Compound & Theory & Remark & Reaction energy relative to isolated adsorbed species, without coadsorbate interactions [eV] \\
\hline
reaction Hf(N(CH3)2)3(NH3)(Cp)* → Hf(N(CH3)2)2(NH3)(Cp)* + N(CH3)2* on Hf/N-terminated HfN(100) & r2SCAN+rVV10//rev-vdW-DF2 & this method puts whole depositions too far uphill & -0.81 \\
decomposition of adsorbed Pt(CH3)(CO)2 to adsorbed Pt(CH3)(CO) and adsorbed CO on the Pt(111) surface & optB88-vdW//rev-vdW-DF2 & this method puts whole depositions too far uphill; a ligand is bound by another atom than usual & -0.30 \\